First-principles data

## C interstitial near the nitrided SiO2/4H-SiC interface on the polar (0001) and (000-1) faces, 1.8 Å into the amorphous SiO2 from interface 1, the Si face, (0001), of 4H-SiC against nitrided SiO2, bonded to 1 C + 1 H at charge +2, bonded to 1 C + 2 Si at charge -2
HISS results
remark: one site in one model; the defect moves or rebonds away from this site; not converged with the cell's size; the same calculation in HSE06 missed its lab check
effective U for charge state -1: 0.17 eV